| Compound | Case | Method | Remark | Net Ru growth per cycle (100 °C) [atoms/nm²] | Net Ru growth per cycle (200 °C) [atoms/nm²] |
|---|---|---|---|---|---|
| thermal ALD of Ru on Ru(10-11) from Ru(cymene)(chd), then O2 | doses: 10 Pa for 2 s then 100 Pa for 10 s, with 5 s purges, chd: 1,3-cyclohexadiene, cymene: p-cymene | a mean-field microkinetic model on optB88-vdW//rev-vdW-DF2 (worse than guessing on published processes) | this model missed its lab check; the model has no sink for the precursor's carbon, so any that stays limits growth; saturation is unsure, as dense layers rebuild the surface; no growth of Ru, with solid RuO2 favoured; that may be false, as this functional puts deposition too far uphill | 0.00 | 0.00 |